Simulation summary

monoclinic AlTaO<sub>4</sub> (Cm), ordering with Cm symmetry, 50% of pairs unlike | PBE | relative energy vs. Cmc21 ordering -37.65 meV per atom